| formula | symmetry | case | functional | remark | workfunction [eV] |
|---|---|---|---|---|---|
| TaRuAu | I4mm | (110) surface, 9.3 Å film | DFT-r2SCAN | - | 4.87 |
| LaZnAl | C2/m | (110) surface, 7.9 Å film | r2SCAN+SOC | - | 3.16 |
| intermetallic Mg₂LaPt₂ | I4/mmm | (100) surface plane, film 6.1 angstroms in thickness | DFT-HSE06 | doubtful | 3.52 |
| In₂AlSb₃ (indium aluminum antimonide) | Cmc2₁ | (010) surface plane, film 9.1 angstroms in thickness | DFT-HSE06 | - | 4.37 |